compound & symmetry & theory & maximum longitudinal piezoelectric coefficient e$_{33}$* [C m⁻²] & maximum d$_{33}$ over all directions [pC/N] & maximum shear piezoelectric coefficient d [pC/N] & absolute value of the hydrostatic piezoelectric modulus d$_{h}$ [pC/N] & largest longitudinal piezoelectric voltage constant [mV m/N] & largest squared electromechanical coupling coefficient for thickness vibration [%] \\
\hline
sodium ozonide & Imm2, no. 44 & r²SCAN and HSE06 & 0.45 & 20.5 & 30.4 & 4.2 & 464 & 14.9 \\
nickel chromium oxide (Ni$_{3}$Cr$_{2}$O$_{8}$) & C222$_{1}$, no. 20 & PBEsol+U & 0.08 & 0.8 & 8.1 & 0.0 & 6.3 & 0.0 \\
MgFeV(P2O7)2 & P1 & r²SCAN+U and HSE06 & 0.44 & 3.7 & 4.0 & 5.2 & 50.8 & 2.3 \\
CsPO$_{2}$N$_{2}$H$_{4}$ & P4$_{3}$2$_{1}$2, no. 96 & DFT-r2SCAN & 0.00 & 0.0 & 2.7 & 0.0 & 0.0 & 0.0 \\
Ta-Fe-Ru-Al compound TaFeRuAl & F$\bar{4}$3m, no. 216 & DFT-r2SCAN & 0.56 & 1.9 & 3.3 & 0.0 & 4.2 & 0.2 \\
Ca4Bi6O13 & Amm2 & DFT-r2SCAN & 0.82 & 11.2 & 20.7 & 7.5 & 74.2 & 4.4 \\
orthorhombic lanthanum tantalate & - & DFT-r2SCAN & 2.20 & 15.4 & 20.4 & 4.5 & 55.7 & 8.2 \\
ZrW2O8 & Pmn21 & DFT-r2SCAN & 0.60 & 14.1 & 31.4 & 4.0 & 136 & 3.5 \\
barium germanate & P$\bar{6}$2m, no. 189 & DFT-r2SCAN & 0.08 & 2.0 & 3.9 & 0.0 & 27.0 & 0.1 \\
CaCoOS & P6$_{3}$mc, no. 186 & r²SCAN and HSE06 & 0.42 & 4.9 & 8.5 & 2.9 & 48.1 & 1.5 \\
silver magnesium aluminum telluride (AgMg$_{2}$AlTe$_{4}$) & I$\bar{4}$2m, no. 121 & r²SCAN+rVV10 and r²SCAN & 0.14 & 3.5 & 7.2 & 0.0 & 48.4 & 0.4 \\
hafnium nickel ruthenium antimonide (Hf$_{2}$NiRuSb$_{2}$) & I$\bar{4}$2d, no. 122 & DFT-r2SCAN & 0.31 & 2.1 & 3.7 & 0.0 & 9.8 & 0.2 \\
zirconium ruthenium telluride (ZrRuTe) & F$\bar{4}$3m, no. 216 & DFT-r2SCAN & 0.80 & 6.3 & 11.0 & 0.0 & 26.7 & 1.2 \\
BaSr$_{11}$Al$_{4}$O$_{16}$F$_{4}$ & P422, no. 89 & DFT-r2SCAN & 0.00 & 0.0 & 0.5 & 0.0 & 0.0 & 0.0 \\
SrCrIrO6 & P312 & r²SCAN+U and HSE06 & 0.19 & 1.3 & 3.3 & 0.0 & 9.4 & 0.1 \\
calcium magnesium arsenide (Ca$_{2}$MgAs$_{2}$) & Cmc2$_{1}$, no. 36 & r²SCAN+rVV10 and r²SCAN & 0.52 & 14.3 & 20.1 & 4.9 & 98.8 & 3.4 \\
Hf2ZrNi4Bi4 & I-42m & DFT-r2SCAN & 0.14 & 1.2 & 2.3 & 0.0 & 5.6 & 0.0 \\
lithium zinc germanate & Pmn2$_{1}$, no. 31 & DFT-r2SCAN & 0.91 & 8.3 & 11.9 & 0.3 & 112 & 7.5 \\
stannite Ag$_{2}$CdSnS$_{4}$ & - & r²SCAN+rVV10 and r²SCAN & 0.39 & 10.8 & 21.4 & 0.0 & 116 & 1.9 \\
barium zinc titanium oxide (BaZn$_{2}$Ti$_{2}$O$_{7}$) & Imm2, no. 44 & DFT-r2SCAN & 1.53 & 40.7 & 47.0 & 18.8 & 253 & 20.2 \\
SrGeOS$_{2}$ & P2$_{1}$2$_{1}$2$_{1}$, no. 19 & DFT-r2SCAN & 0.13 & 2.8 & 7.3 & 0.0 & 33.6 & 0.3 \\
Tl$_{2}$HgSiSe$_{4}$ & I$\bar{4}$2m, no. 121 & r²SCAN+rVV10 and r²SCAN & 0.54 & 25.9 & 47.2 & 0.0 & 107 & 2.7 \\
BaGe$_{2}$P$_{2}$ & P4$_{2}$mc, no. 105 & DFT-r2SCAN & 0.04 & 0.6 & 1.8 & 0.2 & 3.9 & 0.0 \\
AgZnInTe3 & Cm & r²SCAN+rVV10 and r²SCAN & 0.09 & 1.5 & 2.8 & 0.6 & 15.3 & 0.1 \\
Cu$_{2}$InAlSe$_{2}$S$_{2}$ & C2, no. 5 & DFT-r2SCAN & 0.19 & 2.4 & 4.8 & 0.0 & 26.2 & 0.3 \\
Ca2ScAlSe5 & No. 36 & DFT-r2SCAN & 0.85 & 21.5 & 23.1 & 13.8 & 119 & 7.4 \\
Ag2ZnSnTe4 & I-4 & r²SCAN+rVV10 and r²SCAN & 0.09 & 2.2 & 4.9 & 0.0 & 18.7 & 0.1 \\
Cr$_{4}$SiSe$_{8}$ & F$\bar{4}$3m, no. 216 & r²SCAN and PBEsol+U & 0.14 & 2.2 & 3.8 & 0.0 & 16.0 & 0.2 \\
Cu2SiSe2S & Cmc21 & DFT-r2SCAN & 0.31 & 2.0 & 3.5 & 2.0 & 18.5 & 0.6 \\
GaGeAsS & P3m1, no. 156 & r²SCAN+rVV10 and r²SCAN & 0.20 & 2.0 & 3.7 & 0.1 & 32.3 & 0.4 \\
rhombohedral BiAlO$_{3}$ & R3c, no. 161 & DFT-r2SCAN & 5.97 & 70.1 & 138 & 26.8 & 84.9 & 35.6 \\
Zr4O5N2 & I4cm & DFT-r2SCAN & 0.21 & 0.9 & 2.3 & 0.3 & 3.9 & 0.1 \\